Simulation summary

formula  symmetry  case  functional  remark  result  observed
GdAuCu4  F-43m  neutral Au vacancy, 24-atom cell, from the pure elements  r2SCAN  doubtful: it includes the strain energy of another functional's geometry  defect formation energy 2.1 eV  -
(100)-oriented SnBa₄F₁₀ surface  I4/m  thickness t = 9.6 Å  r2SCAN  -  surface energy 0.8 J/m²  -
Al₆Ge₅  R-3c  Cd substitutional on Ge (6-fold site), site fraction 1/20  r2SCAN  -  lattice constant a 11.41 Å; lattice constant c 11.81 Å; mean distance from the doped site to its 6 nearest neighbours 2.681 Å; change in volume per atom 0.737 %  -
ZnPd₆W  P4/mmm  Au substitutional on Pd (next to 8 Pd, 2 W and 2 Zn), site fraction 1/24  HSE06  -  density of states within about 0.4 eV of the Fermi level 0.332 states/eV per atom  -
AlCuNb  I4mm  neutral Nb vacancy, 27-atom supercell  optB88-vdW  -  density of states within about 0.4 eV of the Fermi level 0.453 states/eV per atom  -
Fe2Al  I41/amd  (001) surface, 16.7 Å film  HSE06  -  net moment 1.8 μB per atom  -
palmierite-type V₂Ba₃O₈  -  -  GW (G0W0@r²SCAN)  -  theoretical widest gap near the Fermi level 6.250 eV; theoretical gap between filled and empty levels 6.250 eV  optical gap = 4.0 eV (rhombohedral, fundamental absorption boundary, optical absorption)
HfNa₂I₆  R-3  -  mBEEF  doubtful: it includes the strain energy of another functional's geometry  energy of formation -1.3 eV per atom  -
VNbGe₂Sb₂  P4mm  -  HSE06  -  density of states within about 0.4 eV of the Fermi level 0.167 states/eV per atom  -
CaLa4Y  P4/mmm  (101) surface, 10.7 Å film  r2SCAN  -  mean distance to the nearest neighbour 3.543 Å; distance between the film's outermost nuclei 9.361 Å; shortest distance between two atoms 3.405 Å  -
Pt3Ni  R-3m  (11-20) surface, 6.8 Å film  SevenNet-l3i5 (machine-learned potential)  -  surface energy 1.6 J/m²  -
ordered Sn₀.₂₅Si₀.₇₅Se₂  C2  -  PBEsol  -  mean electron mass 0.30 electron masses  -